Simulation summary

m-ZrO₂(-111) fluorinated to 18.0 F per nm², reaction ZrBr2* + F* + SiBr4(g) → ZrBr3* + SiFBr3(g) at a top Zr atom (originally bonded to 6 F; already out on the surface, 6.4 Å from its lattice site), reconstructed surface, 1.33 nm² cell | ωB97M-V//r²SCAN+rVV10 (remark: not checked against measurements; the surface has many rebuilt forms, and lower ones may exist; the surface is metastable, as it has a lower form) | reaction energy of the ligand's uptake: -0.26 eV